According to PW91, Be₄CdS₅ (R3m) has a directional harmonic mean hole mass ⟨1/mh*⟩⁻¹ of 0.731 m_e.
At the r2SCAN+rVV10 level, a two-dimensional crystal of MoTaS₄ (on the lattice of TaMoSe4) shows a density of states within about 0.2 eV of the Fermi energy of 0.346 states/eV per atom.
At the GGA-PBEsol level, GeSiN₂O (Cc) shows a cell volume per atom of 12.9 Å^3/atom.
According to GGA-PBEsol, HfWO5 (I4mm) (remark: doubtful: it includes the strain energy of another functional's geometry) has a formation energy per atom of -2.56 eV atom⁻¹.
According to vdW-DF-cx, Ta₃HfC₄ (Pm-3m) (remark: doubtful) has a density of states within about 0.2 eV of the Fermi energy of 0.280 states/eV per atom.
According to revTPSS, a two-dimensional crystal of InSbS₃ (on the lattice of BiSbS3) has an electron affinity (EA) of 4.56 eV.
According to PBEsol0, NaYAsBr (R3m) has a calculated bandgap of 3.33 eV.
At the r2SCAN+rVV10 level, VNb₄ZrN₆ (P3m1) shows a calculated bandgap of 0.00 eV.